With PBEsol, we obtain for a (100) slab of Ba2OP2Sr2 [I4/mmm] (9.6 Å thick) an ionization energy of 2.28 eV.
Calculations on Cr2Ga2Se5S [Cm] with r²SCAN+rVV10 yield a cell volume per atom of 21.8 Å³ per atom.
With r2SCAN, we obtain for the (010) surface of RuPtO4 [P21/c] (4.5 Å film) a surface energy γ of 1.66 J m⁻².
Calculations on S_F (site 3 of 3) in BaF5ISn2 [Pmma] (sublattice concentration 1/20) with HSE06 (remark: doubtful: it includes the strain energy of another functional's geometry) yield a substitution energy E_sub of 5.01 eV.